Calculated properties

Task: estimate the HSE06 result for interstitial hydrogen in amorphous indium gallium zinc oxide (In:Ga:Zn = 2:1:2) (EF − E_CBM = 0, Δμ = 0 with respect to ½H2) (remark: a learned potential made the glass; not checked against measurements; some of its traps are shallow in r2SCAN, and may ionise in a larger cell).
Answer: standard deviation of the site-dependent formation energy for the charge state q = -1 0.39 eV

Task: estimate the r2SCAN+rVV10 result for a short-circuited metal-ferroelectric-metal capacitor with (001)-oriented Pca21 Hf0.5Zr0.5O2 and CoSi2(110) electrodes (monodomain ordered-alloy film 8 cation layers thick, fluorite-type CoSi2 strained into registry with it, atomically sharp interfaces, cubic fluorite taken as zero polarization) (remark: not checked against measurements).
Answer: out-of-plane polarization at the film center normalized to the bulk value 110 %

Q: What does ωB97X-D3(BJ) give for gaseous SnFCl3 (name: trichlorofluorotin)?
A: The zero-point energy is 0.159 eV, the smallest harmonic wavenumber is 102 1/cm and the harmonic wavenumber of the highest-frequency mode is 662 1/cm.

Q: What does LAK on r2SCAN geometries give for an In atom (bonded to 6 O; 2.43 Å from the defect) at interstitial H (charge -1; as a hydroxyl; nearest metals In at 2.4 Å, Zn at 2.6 Å, In at 2.8 Å, In at 2.8 Å and In at 3.1 Å) in amorphous In-Ga-Zn oxide (In:Ga:Zn = 4:1:1) (remark: such values missed their lab check, which had only other elements; a learned potential made the glass; metals trap two of the electrons, and in HSE06 such forms are almost never as stable as charge +1; includes a lasting rearrangement of the glass)?
A: The ¹¹⁵In quadrupolar coupling constant C_Q is -178 MHz.

Q: What does rev-vdW-DF2 with HSE06 band edges give for Cl on Sb's site in AlSb (space group F-43m) (with the pure elements as reservoirs) (remark: not checked against measurements)?
A: The defect formation energy at mid-gap is 0.31 eV and the favored charge state for the Fermi level at the gap center is 0.00 e.

Q: What does harmonic transition-state theory on RPBE//rev-vdW-DF2 give for the reaction Al(N(CH3)2)2(acac)* → Al(N(CH3)2)2* + acac* on Al-terminated RuAl(100) (acac: acetylacetonate)?
A: The log10 of the forward rate constant in s⁻¹ at 200 °C is -5.9, the log10 of the forward rate constant in s⁻¹ at 300 °C is -2.7, the log10 of the forward rate constant in s⁻¹ at 400 °C is -0.4, the log10 kb (s⁻¹ per site, unit coverages) at 300 °C is 3.0 and the log10 of the reactive uptake coefficient per gas-surface collision at T = 300 °C is -14.8.

Task: estimate the r²SCAN result for a C vacancy near the interface of SiO2 on the polar faces of 4H-SiC (3.1 Å into the 4H-SiC from interface 2, the C face, (000-1), of 4H-SiC against SiO2, at a site bonded to 4 Si) (remark: one site in one model; the carrier is trapped on other atoms nearby; the same calculation in HSE06 missed its lab check).
Answer: effective U for charge state +1 0.10 eV, effective U for charge state 0 1.17 eV and effective U for charge state -1 0.31 eV

Q: What does RPBE//r2SCAN+rVV10 give for the reaction O-Si(nPr)(OMe)2* + H2O + H2O → O-Si(nPr)(OH)(OMe)* + MeOH + H2O (co-reactant's ligand exchange; following O-H* + Si(nPr)(OMe)3 → O-Si(nPr)(OMe)2* + MeOH; the grafted Si is bonded to one O of the surface) on hydroxylated (101) surface of α-cristobalite SiO2, 4.9 OH nm⁻², all single silanols (cell cross-section 1.63 nm² parallel to the surface) (remark: r2SCAN+rVV10 missed its lab check on barriers)?
A: The activation barrier relative to the adsorbed state is 1.58 eV, the ETS − E(separated reactants) is 1.03 eV, the Ea,rev (from adsorbed products) is 1.35 eV and the overall energy barrier including desorption (largest rise from any state to a later one) is 1.58 eV.

Q: What does rev-vdW-DF2 give for Y_W–V_S complex in free-standing monolayer 2H-WS2 (remark: such values missed their lab check)?
A: The (2-/-) double acceptor level above the valence band is 1.83 eV, the (2-/-) double acceptor level below the conduction band is 0.03 eV and the ε(-1/-2) vs. vacuum is -4.10 eV.

Q: What does r²SCAN give for O-deficient, Cr-doped monoclinic Hf0.5Zr0.5O2 (P21/c), 12.5% of cation sites holding Cr and 3.12% of O sites empty for charge neutrality (relaxed lattice parameters and positions (zero stress), one Hf14Zr14Cr4O62 SQS, no configurational averaging)?
A: The mean static dielectric constant at fixed strain is 18.1, the smallest principal value of εr^S (static) is 15.3, the intermediate principal static κ at fixed strain is 18.7 and the maximum principal value of the clamped static dielectric tensor (constant strain) is 20.3.

Task: estimate the B2GP-PLYP-D3(BJ)//ωB97X-D3(BJ) result for the gas-phase dissociative ionization e⁻ + GaBr3(OMe2) → GaBr3 + Me2O⁺ + 2 e⁻ (remark: not checked against measurements).
Answer: thermodynamic energy threshold E_thr at 0 K 10.86 eV

Task: estimate the ωB97M-V//ωB97X-D3(BJ) result for the gas-phase ion-pair formation e⁻ + tBuSH → CH3C(CH2)(CH3)SH⁺ (rearranged) + H⁻ + e⁻ (parent molecule: tert-butanethiol) (remark: not checked against measurements).
Answer: thermodynamic energy threshold E_thr at 0 K 9.64 eV

Q: What does RPBE//r2SCAN+rVV10 give for the reaction AsH3(g) → AsH2* + H* (dissociative adsorption) at the two atoms of one dimer (bare Ge and bare Ge) on clean Si0.75Ge0.25(001)-2×1, strained to the lattice of Si (−1.0%) (2.36 nm² cell) (remark: r2SCAN+rVV10 missed its lab check on barriers; one random arrangement of the alloy; the adsorbed state is at another site)?
A: The activation barrier relative to the adsorbed state is 0.86 eV.

Q: What does ωB97M-V//ωB97X-D3(BJ) give for gaseous MoO2F⁻ (singlet, anion of: fluorodioxomolybdenum)?
A: The ΔE_elec(triplet − singlet) is 0.18 eV.

Task: estimate the GGA-PBEsol result for wurtzite Al0.67Sc0.33N with 16.7% B on the cation sublattice ((0001) layer biaxially strained by -3%, one Al24Sc16B8N48 quasirandom cell, no configurational averaging) (remark: not checked against measurements).
Answer: basal-plane static dielectric constant at fixed strain 11.78 and static dielectric constant along c at fixed strain 16.63

Task: estimate the r²SCAN result for a regular Al–O bond near the a-Al2O3/bixbyite In2O3(001) interface (0.4 Å into the amorphous Al2O3 from interface 1, total charge 0, reaction: Al-O + H2O → Al-OH + H-O) (remark: one path at one site in one model; the bonds that change differ from those named; not checked against measurements).
Answer: forward reaction barrier 1.25 eV, activation energy for the reverse reaction, Ea,r 0.94 eV and energy of the final state relative to the initial state 0.31 eV